First-principles data

compound & space group & case & theory & remark & result \\
\hline
OH-covered monoclinic HfO2(-111) (2.3 terminal OH nm⁻², 2.3 bridging OH nm⁻²) & - & band of the bend of OH bonded to two Hf (the 2nd highest in wavenumber of 5 such; one mode per cell) at the reacting site after the step O-H* + HfCl4 → O-HfCl3* + HCl, computational cell 1.3 nm² in area & DFT-PBEsol & not checked against measurements; the product may have lower forms; rough, from few k-points & infrared band strength per cell, summed over the two in-plane axes 130 km/mol \\
amorphous form of InGaZnO4 & - & In atom (bonded to 6 O at 2.12 to 2.32 Å), undefected host, quenched structure no. 8 & DFT (r2SCAN) & such values missed their lab check, which had only other elements; a learned potential made the glass & C_Q(¹¹⁵In) 98 MHz; electric field gradient asymmetry parameter 0.66 \\
OsAl & Pm-3m & one H atom captured by the Al monovacancy, 1 Os and 3 Al around H, after a single Os atom has migrated from its regular site to one normally occupied by Al & DFT (r2SCAN) & not checked against measurements; the lone vacancy reconstructs, with one Os atom moved from its own site to a site of Al & ZPE-uncorrected E_bind(H_i–vacancy) with attraction taken as positive 0.88 eV; interstitial H–vacancy binding energy including zero-point energy (positive = attractive) 0.92 eV \\
4H-SiC & - & Cl on the C site next to a C vacancy, hh configuration (hexagonal C site + hexagonal C site), total magnetic moment 1 μB for q = +2 and 0 μB for q = +1, metastable configuration for q = +2 & DD-r2SCAN & such values missed their lab check & vertical optical emission energy, conduction band to defect, charge +2 before capture 1.51 eV; vertical excitation energy from the defect level to the CBM, initial charge state +1 2.59 eV; vertical emission energy for radiative hole capture at charge state +1 0.91 eV; vertical valence-band-to-defect transition energy, initial charge +2 1.99 eV \\
MoCl surface species on tetragonal MoSi2(110) with Mo and Si in the outermost layer & - & - & optB88-vdW//rev-vdW-DF2 & the same calculation in rev-vdW-DF2 missed its lab check & formation energy relative to Mo(s), HCl(g) and H2(g) -0.40 eV \\
bond cleavage in Mo(NH)F* yielding Mo(NH)* and F* on the Mo/N-terminated (001) facet of β-phase Mo2N & - & - & rev-vdW-DF2 & - & transition-state Mo–F bond length for the bond being broken 2.66 Å; TS imaginary mode frequency with a frozen slab (absolute value) 66 cm⁻¹; net charge on the adsorbate at the saddle point (Bader partitioning) -0.83 e; zero-point energy correction to the forward activation energy -0.02 eV \\
amorphous TiO2 with 4.1 OH per nm² & - & reaction Ru(tmm)(CO)3 → Ru(tmm)(CO)2* + CO (Ru(tmm)(CO)3 = tricarbonyl(trimethylenemethane)ruthenium) at a full inhibitor layer of acetylacetone (enol) (bound by Hacac + OH* → C5H7O2* + H2O; 2.0 per nm²), 1.46 nm² cell & ωB97M-V//r2SCAN+rVV10 & not checked against measurements; an unconfirmed saddle; one patch of a glass that a learned potential made & ETS relative to the separated reactants 1.09 eV; barrier height measured from the adsorbed state 1.97 eV \\
elementary step MoOCl* + * → MoO* + Cl* on Mo(321) & - & - & r2SCAN+rVV10//rev-vdW-DF2 & the same calculation in rev-vdW-DF2 missed its lab check & energy barrier for the surface reaction from the adsorbed initial state 0.06 eV \\
missing oxygen atom in amorphous Ga-Zn oxide with an Ga-to-Zn atomic ratio of 1:5 & - & sample-averaged & DFT (r2SCAN) & a learned potential made the glass; not checked against measurements; the RPA puts such levels lower in energy & +2/0 transition level depth below the conduction band edge, from the global-minimum site of each charge state -0.18 eV \\
gas-phase reaction Al(CH3CH(CH2)CH3)2(Me-amd) → Al(CH3CH(CH2)CH3)(Me-amd)(CH2) + CH3CHCH3 & - & Me-amd: N,N'-dimethylacetamidinate & a collision-limit estimate on ωB97M-V//PBE0-D3(BJ) with Lindemann falloff & not checked against measurements & decadic logarithm of the maximum rate coefficient in s⁻¹ at 300 °C in 100 Pa of N2 -9.7 \\
Al(CH3)Cl2 surface species on an Al3Ti(110) slab with aluminum termination & - & - & detailed balance with unit sticking on r2SCAN+rVV10//rev-vdW-DF2 & the same calculation in rev-vdW-DF2 missed its lab check on binding energies & desorption rate constant at 200 °C, log10(k/s⁻¹) -2.3; desorption rate constant at 300 °C, log10(k/s⁻¹) 1.0; desorption rate constant at 400 °C, log10(k/s⁻¹) 3.3 \\
Be-for-Al substitution at the (11-20) 180° domain wall of wurtzite-structure AlN & - & armchair inversion domain boundary, defect charge state -1, one defect per 107 Å² of wall area, wall kept planar as it moves & r2SCAN on r2SCAN+rVV10 geometries & not checked against measurements & domain-wall motion barrier without the defect, for the same wall area 2.048 eV \\
isolated slab with 5 metal-atom layers built from bulk ferroelectric Pca21 ZrO2 in the (111) orientation & - & polar axis along c, 1 O per surface replaced by 2 Cl each, per 46 Å² cell & r2SCAN+rVV10 & not checked against measurements; it may have no barrier to the lower form; only metastable & cation interlayer distance d_1,2, counted from the positive polar face 2.996 Å; cation interlayer distance d_2,3, counted from the positive polar face 2.999 Å; cation interlayer distance d_3,4, counted from the positive polar face 3.002 Å; cation interlayer distance d_4,5, counted from the positive polar face 2.992 Å \\
Mo3Si & Pm-3n & Ge on the Si site & RPBE + defect scattering theory & not checked against measurements & specific residual resistivity (dilute limit) 0.160 μΩ cm per at.% \\
otherwise H-terminated Si(001)-2×1 & - & band of the Si-B stretch of BH2 bonded to Ge and Si (mixed with the skeletal bend at Ge bonded to B and two Si; motion of the slab's own bonds; one mode per cell) at the reacting site after the step BH3(g) → BH2* + H* (at the two atoms of one dimer (bare Si and bare Ge)), computational cell 2.4 nm² in area & rev-vdW-DF2 & not checked against measurements; the product may have lower forms & infrared intensity I⊥ (per cell, field perpendicular to the surface plane) 0.7 km/mol \\
amorphous InGaZnO_x (In/Ga/Zn molar ratio 1/3/6) & - & Ga atom (bonded to 4 O; 2.91 Å from the defect) at interstitial H (charge -1; as a hydroxyl; nearest metals Zn at 2.4 Å, Ga at 2.4 Å, Zn at 2.6 Å, Ga at 2.9 Å and Zn at 3.2 Å) & LAK on r2SCAN geometries & such values missed their lab check; a learned potential made the glass; it may ionize in a larger cell; metals trap two of the electrons, and in HSE06 such forms are almost never as stable as charge +1 & nuclear quadrupole coupling constant C_Q of ⁷¹Ga 10.8 MHz \\
Sr-doped orthorhombic Pbcn HfO2 with 3.12% of cation sites doped and charge-compensating O vacancies on 1.56% of O sites & - & epitaxial constraint: polar phase (001), biaxial strain -3%, orientation of lowest energy for this phase, 1 SQS, Hf31SrO63 & r2SCAN+rVV10 & - & volume per cation 35.69 Å³; σin-plane, mean (+ tensile, − compressive) -6.6 GPa \\
hydrolytic cleavage of the silicon–germanium bond of the SiGe model compound SiH(GeH3)2-GeH3 by H2O in an aqueous medium & - & 3 additional explicit water molecules, pure water, associative mechanism & ωB97M-V/C-PCM//B3LYP-D4 & this method missed its lab check; in ωB97M-V/SMD it lies below a neighboring minimum, so is no barrier from that side & free energy of TS1 with respect to the isolated reactants at 25 °C (Si–O formation with 2 H transfers) 121.7 kJ/mol; ΔG‡(TS2) with respect to the separated reactants for Si–Ge bond scission at 25 °C 132.9 kJ/mol \\
gas-phase reaction AlCl(OH)2⁻ → Al(OH)2 + Cl⁻ & - & - & ωB97M-V//ωB97X-D3(BJ) & not checked against measurements & 0 K dissociation energy 1.92 eV \\
overlayer of NH3 on Si-terminated Mo5Si3(110) & - & slab area 1.01 × 10⁻¹⁴ cm² per cell & harmonic free energies on r2SCAN+rVV10//rev-vdW-DF2 & not checked against measurements; rough, and ignores reactions & θeq at 200 °C and 10 Pa NH3 0.0 per nm²; θeq at 300 °C and 10 Pa NH3 0.0 per nm²; θeq at 400 °C and 10 Pa NH3 0.0 per nm² \\
amorphous Ga2O3 & - & Ga atom (neighbours O at 1.85, 1.89, 1.95 and 2.32 Å; nearest metal Ga at 2.89 Å; 2.04 Å from the defect) with the most spin in its sphere at an O vacancy holding one H (charge 0; as H on metal; the missing O was bonded to 3 Ga; nearest metals Ga at 1.6 Å, Ga at 2.0 Å, Ga at 2.1 Å, Ga at 3.3 Å and Ga at 3.4 Å) & LAK on r2SCAN geometries & not checked against measurements; a learned potential made the glass; the isotropic part lacks core polarization; this form is never the stable one in HSE06 & ⁶⁹Ga isotropic HFC constant 1857 MHz; smallest-magnitude principal value of the ⁶⁹Ga hyperfine tensor 1794 MHz; intermediate-magnitude principal value of the ⁶⁹Ga hyperfine tensor 1799 MHz; principal ⁶⁹Ga hyperfine coupling constant of largest magnitude 1979 MHz \\
amorphous InZnO_x (In/Zn = 5/1) & - & O atom (bonded to 3 In and 1 Zn; 3.10 Å from the defect) at interstitial H (charge -1; as H on metal; nearest metals Zn at 1.6 Å, In at 1.9 Å, In at 2.9 Å, Zn at 3.1 Å and In at 3.5 Å) & DFT (r2SCAN) & such values missed their lab check; a learned potential made the glass; usually not the lowest form at this charge & ¹⁷O quadrupolar coupling constant C_Q 1.31 MHz; electric field gradient asymmetry parameter 0.82 \\
Al2O3 on (0001) GaN & - & O atom (bonded to 3 Al at 1.74 to 1.87 Å; 3.6 Å from the defect's centre; 2.9 Å into the amorphous Al2O3 from the interface at the Ga face (0001) of GaN) at an O vacancy (charge +2; 2.7 Å into the amorphous Al2O3 from the interface at the Ga face (0001) of GaN) in a stack & r2SCAN ΔSCF on HSE06 geometries & atoms' shifts narrowly missed their lab check; one small model of the interface; the glass has partly ordered; includes a wider rearrangement of the stack; atoms move off their sites & ΔBE (O 1s, same atom, with defect minus without) 1.18 eV \\
H_i in a-In-Ga-Zn-O (In:Ga:Zn = 5:1:6) & - & sample #2, 162 atoms & HISS & a learned potential made the glass; not checked against measurements & E_CBM − ε(+1/-1) for the lowest-energy site at each q (hydride only at q = -1) -0.67 eV; +1/-1 transition level depth below the conduction band edge, from the global-minimum site of each charge state -0.38 eV \\